| Crystal | Symmetry | System | Method | Remark | Result |
|---|---|---|---|---|---|
| tetragonal Al1 Ni2 Ti3 | No. 123 | - | HSEsol | - | near-Fermi-level density of states (DOS, window half-width ≈ 0.4 eV) 0.707 states/eV per atom |
| half-Heusler TiPtGe | F-43m | W substituting for Ti, 1 in 8 | RS-DDH | doubtful: the run may have ended in a false, metastable or unconverged electronic or spin state | calculated maximum gap around the Fermi energy 1.004 eV; calculated highest occupied to lowest unoccupied eigenvalue gap 0.000 eV; total magnetic moment per cell 0.250 μB; maximum spin magnetic moment on a single atom 0.224 μB |
| trigonal Hg3 S2 Se1 | No. 156 | (11-20) slab, film thickness 6.3 Å | HSEsol+SOC | - | calculated lowest direct bandgap 1.539 eV |
| tetragonal Te4 Ti1 | No. 124 | (110) slab, film thickness 9.1 Å | WC | - | electron work function 4.50 eV |
| Ag5 Pt1 | - | film with its surfaces parallel to the (10-10) planes, film thickness ca. 13 Å, Miller–Bravais indices {11-20} in the hexagonal parent, Au substitution at the outermost Ag positions | HSE06 hybrid DFT | doubtful | electron work function 4.96 eV |
| Sn2WMo2S10 | P1 | neutral S-on-Mo antisite, 30-atom cell, from the pure elements | DFT-LDA | doubtful: it includes the strain energy of another functional's geometry | ΔE_f 4.56 eV |
| monoclinic Co1 Mn1 Ni2 Pt2 | No. 10 | (001) slab, film thickness 6.3 Å | r2SCAN meta-GGA | - | near-Fermi-level density of states (DOS, window half-width ≈ 0.2 eV) 0.533 states/eV per atom; spin polarisation of the electronic states near the Fermi level -42.61 %; maximum spin magnetic moment on a single atom 3.835 μB |
| trigonal Cd5 Mg1 Se2 Te4 | No. 156 | neutral vacant Se site (Va(Se)) (site 2 of 2), 36-atom simulation cell, with respect to the elemental phases | rev-vdW-DF2 | doubtful: it includes the strain energy of another functional's geometry | ΔE_f 2.58 eV |
| In6GaSn2 | C2/m | (100) surface, 12.4 Å film | HSE06 hybrid DFT | - | electron work function 4.09 eV |
| IrRhZnSi | F-43m | (110) surface, 10.4 Å film | r2SCAN+D3(BJ)+SOC | - | surface energy 1.78 J/m^2 |
| trigonal Al4 Cu2 Ni3 Pt1 | No. 156 | - | PET-OMat-S (machine-learned potential) | - | lowest Γ-point phonon frequency excluding acoustic modes (imaginary reported as negative) 72.28 cm⁻¹ |
| trigonal Co5 Ni6 Pt3 | No. 156 | - | r2SCAN+rVV10 | doubtful: it includes the strain energy of another functional's geometry | formation energy from the elements 0.05 eV per atom |